Computed values

amorphous SiO₂ with 4.1 OH/nm², MoO2Cl2 adsorbed on a full inhibitor layer of 1,3-dimethylimidazol-2-ylidene (bound by IMe + H* → C5H9N2*; 0.7 per nm²), cell footprint 1.45 nm² by transition-state theory on optB88-vdW//r2SCAN+rVV10 (remark: not checked against measurements; one patch of a glass that a learned potential made; the slab has a lower form; with estimated vibrations) => activation energy of non-dissociative desorption at 400 °C (Arrhenius) 1.42 eV, base-10 logarithm of the rate constant for desorption of the intact molecule in s⁻¹ at 250 °C 3.9, base-10 logarithm of the rate constant for desorption of the intact molecule in s⁻¹ at 400 °C 7.0, base-10 logarithm of the rate constant for desorption of the intact molecule in s⁻¹ at 550 °C 8.9